crystal  system  method  remark  result
WCl$_3$F$_2$···HF precursor complex on the gas-phase protolysis pathway to WCl$_2$F$_3$ + HCl  multiplicity = 2  PBE0-D3(BJ)//ωB97X-D3(BJ)  not checked against measurements; strong spin-orbit coupling is left out  ΔH(298 K) relative to separated reactants -41.4 kJ/mol
aqueous conversion of [Sr(C2H4NO2)(OH)(H2O)6] (distorted dodecahedral, singlet, ligand bound by 1 carboxyl O) to [Sr(C2H4NO2)(OH)(H2O)4] (capped octahedral, singlet, ligand bound by 1 amine N and 1 carboxyl O)  balanced by liquid water; ligand, in any protonation state: glycinate  LC-ωPBE-D3(BJ)/SMD//B3LYP-D4 with no outer waters  not checked against measurements  ΔG° at 25 °C -10.1 kJ/mol
a single Fe adatom at an A step (with a square microfacet) of Pd(111)  -  transition-state theory on r2SCAN+rVV10 with PBEsol's prefactor  this method missed its lab check on barriers; the adatom is metastable, as it's lower once it enters or rearranges the surface; the slab's magnetism may be an artefact  terrace diffusion hop rate per path at 25 °C 3e+10 s⁻¹; terrace diffusion hop rate per path at 100 °C 7.6e+10 s⁻¹
4H-SiC  complex of B substituting for Si and Be substituting for Si, ground-state structure at each charge state q  DFT-r2SCAN  not checked against measurements  minimum eigenvalue of the elastic dipole tensor P(q = -1), electron chemical potential at the VBM (positive for a defect that expands the host) -12.5 eV; second-largest principal value of the elastic dipole tensor P$_{ij}$ at q = -1 with the Fermi level at the valence band edge (positive sign for expansion) -8.9 eV; most positive principal value of the elastic dipole tensor for charge state -1, Fermi level pinned at the VBM (positive for an expansive defect) -3.7 eV